We ran PET-OMat-S (machine-learned potential) on Sc₈Si₅C in I-4 and found that its G_VRH is 36.93 GPa, its Young's modulus E in the Hill approximation is 96.22 GPa, its highest Γ-point phonon frequency of the simulation cell is 410.2 cm⁻¹, its Poisson's ratio from the Hill-averaged bulk and shear moduli is 0.303, its polycrystalline longitudinal elastic wave velocity vl is 6.331 km s⁻¹ and its shear sound speed (polycrystalline) is 3.368 km s⁻¹.
When Na₆OTe₂ in Fm-3m is calculated with N12, the minimum optical phonon frequency ω_min at the Γ point (imaginary modes negative) is 22.21 cm⁻¹.
We ran SOGGA on CuZnAs in P6₃mc and found that its mean atomic volume is 17.3 A^3/atom.
When GaO in P63mc is calculated with PBEsol+D3, the density of electronic states g(E) within roughly 0.2 eV on either side of the Fermi level is 0.351 states/eV per atom, the mean magnitude of the group velocity on the Fermi surface is 5.491 10⁵ m/s and the relative energy vs. the Immm polymorph is 494.2 meV per atom.
We ran r2SCAN on Ag₂VPO₆ in C2/m (at 4 GPa) and found that its static dielectric constant ε0 is 14.4.
We ran PBEsol on GaAlS₃ in R3c and found that its C13 is 56.44 GPa, its C33 is 171.0 GPa, its C44 is 36.50 GPa, its Poisson's ratio from the Hill-averaged bulk and shear moduli is 0.304, its polycrystalline longitudinal elastic wave velocity vl is 6.581 km s⁻¹ and its shear sound speed (polycrystalline) is 3.491 km s⁻¹.
We ran HSE06 on CaP₃ (calcium triphosphide) in C2/m (on the lattice of BaP3) and found that its calculated direct band gap is 1.672 eV.
We ran r2SCAN on Pb₅Se₄Te in R-3m (at 2 GPa) and found that its minimum optical phonon frequency ω_min at the Γ point (imaginary modes negative) is 32.57 cm⁻¹.
When ScCo2Hf in Fm-3m is calculated with HSE06, the density of electronic states g(E) within roughly 0.2 eV on either side of the Fermi level is 0.346 states/eV per atom, the electron spin polarization in an energy window around EF is 46.05 % and the largest local magnetic moment (spin contribution) is 1.506 μ_B.
When Mg₂Zn₃O₅ in R3m is calculated with rVV10 (remark: doubtful: it includes the strain energy of another functional's geometry), the formation energy per atom is -2.10 eV atom⁻¹.
We ran r2SCAN on AuBO₂ in I-42d and found that its calculated Eg is 0.00 eV.
We ran LDA on NbV₂SiC₄ in P3m1 and found that its density of electronic states g(E) within roughly 0.2 eV on either side of the Fermi level is 0.640 states/eV per atom.
When BaSrAg₂As₂ in P-3m1 is calculated with PET-OMAD-S (machine-learned potential), the G_VRH is 31.38 GPa, the Young's modulus E in the Hill approximation is 78.16 GPa, the C11 is 116.8 GPa, the C12 is 39.39 GPa, the C13 is 28.78 GPa and the C33 is 60.45 GPa.
We ran r2SCAN on AuInS₂ in R-3m (+1% uniaxial strain along [0001]) and found that its mean atomic volume is 23.9 A^3/atom.
We ran HSE06 on Li₃Ga in Fm-3m (-2.4% biaxial strain in the (110) plane) (remark: without LO-TO splitting) and found that its ω_max(Γ) is 417 cm⁻¹.
When Mg₄MnRu₃Al₄ in Immm is calculated with MACE-MPA-0 (machine-learned potential), the shear sound speed (polycrystalline) is 3.208 km s⁻¹ and the Debye temperature (elastic) is 400.6 K.
We ran r2SCAN+D3(BJ) on SbO₂At in Cmcm (-1% biaxial strain in the (001) plane) and found that its minimum optical phonon frequency ω_min at the Γ point (imaginary modes negative) is -31.42 cm⁻¹.
We ran r2SCAN+rVV10 on Zr₂InN in R-3m and found that its formation energy per atom is -1.24 eV atom⁻¹.
When NbAl3 in Pm-3m is calculated with PBEsol, the mean atomic volume is 15.6 A^3/atom.
We ran HSE06 on Rb2SBr4 in I4/mmm (remark: doubtful) and found that its orientationally averaged effective hole mass (harmonic average) is 6.826 m₀.
We ran HSE06 on Co₄Ni₃Pt₃Cu₂ in I4/mmm and found that its net magnetic moment μ is 1.02 μB per atom.
When Ba₂LiAuO₄ in P4/mmm is calculated with HSE06, the formation energy per atom is -1.81 eV atom⁻¹.
We ran PBEsol on Ge₂Si₅C in Cmm2 and found that its mean atomic volume is 17.9 A^3/atom.
When Sr₆Ag₃AlSn₂ in C2 (+1% uniaxial strain along [001]) is calculated with SevenNet-0 (machine-learned potential), the mean atomic volume is 34.5 A^3/atom.